When a freestanding (1̄11)-oriented monoclinic ZrO₂ (P21/c) thin film with a thickness of 6 cation layers (samarium doping in the innermost layers, 2 Sm in place of Zr plus 1 O vacancy per 44 Å², bare surfaces) is calculated with r2SCAN on r2SCAN+rVV10 geometries (remark: not checked against measurements), the Sm solution energy with bixbyite Sm₂O₃ as source and monoclinic ZrO₂ as sink is 0.750 eV per Sm and the vacuum-level step change abs(ΔE_vac(doped) − ΔE_vac(undoped)) is 0.51 eV.

When a free-standing (001) film of 6 cation layers cut from monoclinic (P21/c) Hf0.5Zr0.5O2 (Hf and Zr in alternate planes, 2×1 cell, bare, doped with 2 Sm for Hf and 1 O vacancy per 53 Å² cell, dopants in the middle layers) is calculated with LDA on r2SCAN+rVV10 geometries (remark: not checked against measurements; includes a rearrangement of a face), the Sm solution energy with bixbyite Sm₂O₃ as source and monoclinic HfO₂ as sink is 0.391 eV per Sm.